Calculated properties

GaN, pair made of a Li interstitial defect and Ga-site Fe, charge 0, Cs symmetry, local vibrational mode: the 2nd highest of 6, mostly of atoms other than the defect's Li by RPBE at r2SCAN's lattice (remark: may lie within the host's longitudinal optical band) -> harmonic wavenumber 738 cm-1
chlorine-terminated m-HfO$_{2}$($\bar{1}$11) with a Cl surface density of 9.2 nm⁻², reaction Hf(OiPr)3* + Cl* → Hf vacancy + HfCl(OiPr)3(g) at a top Hf atom (originally bonded to 4 O and 3 Cl), simulation cell with a 1.31 nm² cross-section parallel to the surface by ωB97M-V//r2SCAN+rVV10 (remark: not checked against measurements; includes the strain of a crowded layer; may include a rearrangement of the surface) -> desorption energy of the etch product 2.78 eV
Na$_{2}$Si$_{2}$O$_{5}$ (amorphous), reaction Na-O + NH3 → Na-NH2 + H-O of one molecule with one Na-O bond, at one typical 2.33 Å bond of the attacked NaO5 unit, leaving-group O attached to 1 Si and 3 Na, its other bonds at 94°, 101° and 113° to this one by transition-state theory on r2SCAN+rVV10 (remark: not checked against measurements; a learned potential made the glass; other bonds change too; the attacked bond doesn't fully break; no tunnelling or back reaction) -> log10 of the prefactor in s⁻¹ (including the zero-point term, 25 °C) 14.4, log10 of the prefactor in s⁻¹ (including the zero-point term, 400 °C) 13.8, log10 of the prefactor in s⁻¹ (including the zero-point term, 900 °C) 13.7
La on Al's site near the interface of amorphous Al2O3 on amorphous InGa3Zn2O8, 0.4 Å into the amorphous InGa3Zn2O8 from interface 1, at a site bonded to 5 O by hybrid DFT (HSE06) (remark: one site in one model; a metastable level; the glass itself may hold the carrier; not converged with the cell's size) -> transition level above valence band of amorphous InGa3Zn2O8 (+1/0) 0.81 eV, transition level below conduction band of amorphous InGa3Zn2O8 (+1/0) 2.05 eV, transition level above valence band of amorphous Al2O3 (+1/0) 0.55 eV, transition level below conduction band of amorphous Al2O3 (+1/0) 4.89 eV
diamond (C), substitutional Ni dopant, [defect] = 1×10²⁰ cm⁻³, q = +2, ignoring scattering from mobile carriers by r2SCAN + T-matrix and Boltzmann transport (remark: this method missed its lab check on dopants that give free carriers) -> mean phonon-defect scattering rate from the force-constant change alone (4 THz) 0.27 ns⁻¹, mean phonon-defect scattering rate from the force-constant change alone (6 THz) 1.5 ns⁻¹, mean phonon-defect scattering rate from the force-constant change alone (8 THz) 5.6 ns⁻¹, mean phonon-defect scattering rate from the force-constant change alone (12 THz) 150 ns⁻¹, mean phonon-defect scattering rate from the force-constant change alone (16 THz) 120 ns⁻¹, mean phonon-defect scattering rate from the force-constant change alone (24 THz) 100 ns⁻¹
Mn at the Σ13 symmetric tilt grain boundary of bcc Mo with boundary plane (510) and tilt axis [001], most open Mo substitutional site, solute coverage 1/0.76 nm⁻² by DFT (r2SCAN) (remark: this method missed its lab check) -> segregation energy from a substitutional site in bulk Mo (negative if bound) -0.29 eV
monolayer of MoS2, then modified (S replaced by 2 O: 5.7 per nm²), recoil ejection of SO2 from the surface, entire SO$_{2}$ fragment knocked perpendicularly away from the surface, initially held by 2 S–O bonds with its S atom 0.71 Å lower than the highest atom, lateral cell area 1.40 nm², 0 K by r2SCAN molecular dynamics (remark: not checked against measurements) -> outward kinetic energy left to the SO3 once it has escaped (estimated after a recoil of 5.921 eV) 2.83 eV
α-quartz SiO2(0001) with 9.7 geminal silanols per nm², after adding 5.6 HCl per nm², one impact of a neutral 25 eV Ar atom, incident along the normal, on a line that passes 1.41 Å from Cl 2.6 Å above the top and 1.92 Å from H 2.7 Å above the top, slab at 0 K, depths below the host's highest atom, negative above it by r2SCAN molecular dynamics (remark: one trajectory, not a mean) -> depth of the projectile (at 1.2 fs) -6.02 Å, depth of the projectile (at 7.1 fs) -5.37 Å, depth of the projectile (at 13 fs) -4.72 Å, depth of the projectile (at 19 fs) -4.09 Å, depth of the projectile (at 24.1 fs) -3.62 Å, depth of the projectile (at 26.7 fs) -3.39 Å
a-GaZnO (Ga:Zn = 1:1), Zn atom (bonded to 4 O; 2.92 Å from the defect) at interstitial H (charge -1; as H on metal; nearest metals Ga at 1.5 Å, Zn at 2.1 Å, Ga at 2.7 Å, Zn at 2.9 Å and Ga at 3.1 Å) by DFT (r2SCAN) (remark: not checked against measurements; a learned potential made the glass; usually not the lowest form at this charge; without the cell's charged background, about 0.2 eV higher per unit of positive charge; with the core hole its sign may differ) -> initial-state Zn 1s binding-energy shift (relative to its element's mean in the defect-free film) -0.17 eV, initial-state Zn 1s binding-energy shift (relative to the same atom without the defect) 0.12 eV
amorphous InGaZnO_x (In/Ga/Zn molar ratio 1/3/6), O atom (neighbours Ga at 1.82 Å (which has 4 O), Ga at 1.85 Å (4 O), Zn at 2.16 Å (3 O); 2.55 Å from the defect) at an O vacancy holding one H (charge -1; as H on metal; the missing O was bonded to 4 Zn; nearest metals Zn at 1.6 Å, Zn at 1.8 Å, Zn at 1.8 Å, Zn at 2.3 Å and Zn at 3.1 Å) by HSE06 ΔSCF on r2SCAN geometries (remark: not checked against measurements; a learned potential made the glass; metals trap two of the electrons, and in HSE06 such forms are almost never as stable as charge +1; without the cell's charged background, about 0.2 eV higher per unit of positive charge) -> core-level O 1s binding-energy shift (relative to its element's mean in the defect-free film) 0.08 eV
Ge, pair made of a substitutional S dopant and a substitutional As dopant, at the measured lattice, charge +1, atom: Ge with 1 S at 2.37 Å and 3 Ge at 2.43 to 2.47 Å, 2.4 Å from the defect by PBEsol ΔSCF on r2SCAN geometries (remark: such values missed their lab check; one k-point can split like atoms by about 0.3 eV; less sure, as charge may have moved towards the hole) -> core-level Ge 2p binding-energy shift (relative to the perfect crystal) 0.62 eV
amorphous InGaZnO_x (In/Ga/Zn molar ratio 5/1/6), O atom (bonded to 3 In; to 4 In without the defect; 3.89 Å from the defect) at an O vacancy holding two H (charge +2; as one H on metal and a hydroxyl; the missing O was bonded to 1 In and 2 Zn; nearest metals Zn at 1.9 Å, Zn at 2.0 Å, In at 2.2 Å, Zn at 2.7 Å and Zn at 3.1 Å) by DFT (r2SCAN) (remark: such values missed their lab check; a learned potential made the glass) -> quadrupole coupling C_Q of ¹⁷O 3.58 MHz, field-gradient asymmetry η 0.85
V monomer on Rh(100) by DFT-PBEsol (remark: the same calculation in r2SCAN+rVV10 missed its lab check on barriers) -> hopping diffusion barrier in the easiest direction 0.897 eV, barrier for exchange with a surface atom 0.976 eV
(10$\bar{1}$0) surface of β-Si$_{3}$N$_{4}$ terminated by NH$_{2}$ (4.5 nm⁻²) and NH (4.5 nm⁻²), etch step (*N)3SiF + HCl(g) → (*N)2SiClF + *NH (HCl breaking the Si-N back bond), computational cell spanning 1.32 nm² in the surface plane by r2SCAN+rVV10 (remark: not checked against measurements) -> reaction energy (from the separated reactants to the product) 0.45 eV, reaction energy (from the separated reactants to the product, at the best site found) 0.23 eV
RuTi (space group Pm$\bar{3}$m), vacancy-mediated migration of Li, substitutional on the Ru site, paired with V_Ru by PBEsol on r2SCAN geometries (remark: not checked against measurements) -> solute-vacancy binding energy (positive if they attract) 0.04 eV
amorphous InGaZnO_x (In/Ga/Zn molar ratio 1/1/2), Ga atom (bonded to 4 O; 3.34 Å from the defect) (the higher in coupling of 2 such) at an O vacancy (charge +2; the missing O was bonded to 2 In and 1 Ga; nearest metals In at 2.3 Å, In at 2.3 Å, Ga at 3.2 Å, Ga at 3.3 Å and Ga at 3.3 Å) by DFT (r2SCAN) (remark: such values missed their lab check; a learned potential made the glass; includes a lasting rearrangement of the glass) -> quadrupole coupling C_Q of ⁷¹Ga 12.9 MHz, field-gradient asymmetry η 0.72